DFT results

Ru₃Zr₂Y (space group #123) was studied in r2SCAN meta-GGA, where its magnetization M equals 0.00 μB/atom.
Within r2SCAN meta-GGA, InAcSr (space group #194) is found to have a magnetization M of 0.00 μB/atom.
K3TaSe4 (space group I-43m) was studied in r²SCAN+rVV10, where its magnetization M equals 0.00 μB/atom.
Hf4BN2 (space group R-3m) was studied in DFT (PBEsol), where its magnetization M equals 0.00 μB/atom.